First-principles data

A substitutional Cl impurity at the C site (Cl$_\text{C}$) in 4H-SiC in No. 186 (4H polytype, charge +2, spin 1/2, on the hexagonal site of C, about Cs symmetry, nucleus: C with 4 Si at 1.83 to 1.91 Å, 1.83 Å from the atom with the most spin) was studied in DD-PBE0 on HSE06 geometries, where its carbon-13 contact hyperfine coupling equals 26.1 MHz, its ¹³C anisotropic hyperfine parameter b (A∥ = a + 2b) equals 1.56 MHz and its Voronoi atomic spin population ρ equals 0.028 electrons.